Simulation summary

amorphous SiO₂ film surface with an areal OH density of 4.1/nm², reaction [C8H17O3P]H* + Ru(EtCp)2 → [C8H17O3P]Ru(EtCp)* + EtCpH (Ru(EtCp)2 = bis(ethylcyclopentadienyl)ruthenium) at a full inhibitor layer of octylphosphonic acid (bound by OctPO3H2 + OH* → PC8H18O3* + H2O; 4.1 per nm²), less one molecule per cell,, 1.45 nm² cell, gas at 10 Pa
functional: transition-state theory on ωB97M-V//r2SCAN+rVV10
remark: not checked against measurements; one patch of a glass that a learned potential made; the reference layer relaxed to a lower form; the separated products may be too high; the slab has a lower form; with estimated vibrations
Ea,des of the gaseous product at 250 °C (Arrhenius): 1.59 eV
decadic logarithm of the rate constant for release of the gaseous product from the surface in s⁻¹ at 250 °C: 5.2